Simulation summary

* SiOCH model surface of methylated a-SiO₂ (2.8 Si-CH₃/nm², 1.4 OH/nm²), bis(diethylamino)silane adsorbed, 1.45 nm² cell: transition-state theory on ωB97M-V//r2SCAN+rVV10 (remark: not checked against measurements; one patch of a glass that a learned potential made; the slab may have a lower form) activation energy of non-dissociative desorption at 250 °C (Arrhenius) 0.96 eV, log10 of the molecular desorption rate constant in s⁻¹ at 150 °C 8.0, log10 of the molecular desorption rate constant in s⁻¹ at 250 °C 10.3, log10 of the molecular desorption rate constant in s⁻¹ at 350 °C 11.7, log10 of the molecular desorption rate constant in s⁻¹ at 450 °C 12.8